Computed values

* the reaction Ta(CH3O)5(NH2)* + H* → Ta(CH3O)4(NH2)* + CH3OH* on N-terminated ε-TaN(10-11): rev-vdW-DF2 r(Ta···O) of the scissile bond in the transition structure 3.74 Å, dTS(O-H), forming bond 1.31 Å, ν_imag of the transition state (magnitude, slab frozen) 1320 cm⁻¹, net Bader charge on the adsorbate in the activated complex -0.99 e, zero-point energy correction to the forward activation energy -0.20 eV